DFT results

At the one-shot HSE06 on r²SCAN+rVV10 orbitals and geometries level, a free-standing (100) film of 6 cation layers cut from rutile (P42/mnm) TiO2 (2×2 cell, with 5 HF taken up on each face per 54 Å² cell) (remark: not checked against measurements; some molecules are loosely bound and turn easily; sensitive to the arrangement of H; one-shot gaps come out too wide in this compound; the k-mesh can miss a band edge) shows an EA (average of both surfaces) of 3.95 eV and a computed E_gap (counting any surface states) of 4.07 eV.
At the r²SCAN on r²SCAN+rVV10 geometries level, a Cl atom (bonded to W, and to Ni of the surface) of intact adsorbed WCl6 on bare (110) face of NiAl (adsorbed at an areal density of 1.08/nm²) (remark: partly dissociated, with a bond stretched by over 18%; may be in another magnetic state; at best metastable, as a reacted form is lower) shows a Bader effective charge of chlorine in the ground state of -0.50 e, a final-state Bader charge of Cl, including the core-hole charge of -0.04 e and a Bader electrons gained by the adsorbate upon core-hole creation (overestimates the charge transfer) of 0.72.
At the HSE06 on r²SCAN geometries level, an In atom (bonded to 6 O; 3.92 Å from the defect) at an O vacancy holding one H (charge -1; as H on metal; the missing O was bonded to 1 In, 1 Ga and 2 Zn; nearest metals Zn at 1.8 Å, Zn at 1.9 Å, Ga at 2.1 Å, In at 2.4 Å and In at 3.4 Å) in amorphous In-Ga-Zn oxide (In:Ga:Zn = 2:3:1) (remark: such values missed their lab check, which had only other elements; a learned potential made the glass; metals trap two of the electrons, and in HSE06 such forms are almost never as stable as charge +1; the sign means little, as η is near 1) shows a ¹¹⁵In quadrupolar coupling constant C_Q of -301 MHz.
According to rev-vdW-DF2, Cu_6 on unpassivated Si(100) p(2×2) (buckled-dimer reconstruction) (lowest-energy structure found, unreacted with the surface) (remark: the same calculation in r2SCAN+rVV10 missed its lab check; may include a change of the surface itself; an atom lies within the surface; includes the cost of raising sunken adatoms to the surface; the intact adatom is only metastable) has a cluster binding energy per atom vs. separated adatoms on the surface (positive = bound) of 0.29 eV.
According to r²SCAN on HSE06 geometries, an Y atom occupying a Hf lattice site complexed with a N atom occupying an O lattice site (Y_Hf–N_O) in hafnon (HfSiO4) (charge 0, spin 1, about Cs symmetry, nucleus: O with 1 Si at 1.62 Å, 1 Hf at 2.18 Å and 1 Y at 2.25 Å, 2.67 Å from the atom with the most spin) has a quadrupolar coupling constant χ of oxygen-17 of -2.91 MHz and a Voronoi spin population of the atom of 0.021 electrons.
At the r²SCAN+rVV10 level, a free-standing (100)-cut slab of CaF₂-type CeO2 (Fm-3m) containing 6 cation planes (after replacement of 1 O with 1 NH per 29 Å² on each of the two surfaces) (remark: not checked against measurements) shows an interlayer separation Δz between cation planes 1 and 2 (plane 1 at the surface, two-face average) of 2.714 Å, an interlayer separation Δz between cation planes 2 and 3 (plane 1 at the surface, two-face average) of 2.719 Å and an interlayer separation Δz between cation planes 3 and 4 (plane 1 at the surface, two-face average) of 2.716 Å.
According to r2SCAN, N on O's site with added F near the interface of amorphous HfO2 on amorphous In2O3 (2.3 Å into the amorphous In2O3 from interface 1) (remark: one site in one model; includes a wider rearrangement of the stack; not checked against measurements) has a dissociation energy for release of a free F atom, defect charge q = +4 in both initial and final states of 5.08 eV, a dissociation energy for release of a free F atom, defect charge q = +3 in both initial and final states of 5.62 eV, a binding energy of F relative to a free F atom (positive if bound), Fermi level at midgap of amorphous In2O3 of 4.65 eV and an energy gain on capture of a free F atom (positive if bound), Fermi level at the a-In2O3 conduction band minimum of 5.17 eV.
According to r²SCAN+rVV10, a Ga dangling bond (backed by three N) near the interface of SiO2 on the polar faces of Al0.25Ga0.75N (0.6 Å into the Al0.25Ga0.75N from interface 1, the metal face, (0001), of Al0.25Ga0.75N against SiO2, total charge 0, reaction: Ga• + H2O → Ga-OH + H) (remark: one path at one site in one model; the released atom ends up bonded, not free; the products have a lower arrangement; not checked against measurements) has an energy of reaction (final minus initial state) of 1.56 eV.